Calculated properties

Q: What does HSEsol give for monoclinic Na2Li4AcScP4 in C2/m, No. 12?
A: The incompressibility is 53 GPa.

Task: estimate the GGA-PBEsol result for Sc3ZrO in Pm-3m.
Answer: formation energy per atom -1.18 eV atom⁻¹

Q: What does PET-OMat-S (machine-learned potential) give for Hf3Si2 in P4/mbm (+1% biaxial strain in the (001) plane, other dimensions held) (remark: without LO-TO splitting)?
A: The top zone-centre optical mode is 386 1/cm.

Q: What does MS-PBEl give for Ag2ZnSiSe2S2 in C2?
A: The mh* (harmonic average over directions) is 0.920 m0 and the formation energy referenced to the I-4 phases of Ag2ZnSiSe4 and Ag2ZnSiS4 is 5.361 meV atom⁻¹.

Q: What does HSE give for tetragonal AgCuCdSiSe4 in I-4, No. 82 (remark: without LO-TO splitting)?
A: The top zone-centre optical mode is 416 1/cm.

Task: estimate the SevenNet-0 (machine-learned potential) result for trigonal YHf2N3 in P-3m1, No. 164 (uniaxial [0001] strain of +2%, laterally clamped).
Answer: E_strain 4.796 meV atom⁻¹ and applied uniaxial stress (σ > 0 for tension) 6.098 GPa

Task: estimate the B1WC result for cubic SnS2 in Fd-3m, No. 227.
Answer: theoretical bandgap energy 2.06 eV
In the lab, SnS2 (P-3m1) shows a band gap of 2.28 eV (single crystal, 300 K, indirect, XPS and IPES).

Task: estimate the r²SCAN result for tetragonal Sc4HfCu in P4/mmm, No. 123 (cell parameters taken from Sc4HfAg).
Answer: phonon-limited basal-plane resistivity at room temperature 85.92 μΩ-cm, c-axis ρe-ph at room temperature 282.6 μΩ-cm, total EPC strength λ 0.633 and 300 K electron mean free path 1.880 nm

Task: estimate the r²SCAN result for AlB3As4 in R3m (at 5 GPa).
Answer: volume per atom 15.2 A^3/atom

Task: estimate the HSE result for cubic Zr6PdIn in Pm-3, No. 200 (remark: without LO-TO splitting).
Answer: top zone-centre optical mode 243 1/cm

Q: What does optPBE-vdW give for monoclinic ordered AlP0.25As0.75 in Pm, No. 6?
A: The mh* (harmonic average over directions) is 0.311 m0.

Q: What does HISS give for tetragonal Ag2CdI4 in I-42m, No. 121 (+2.4% biaxial strain in (100), no Poisson relaxation)?
A: The theoretical bandgap energy is 3.40 eV.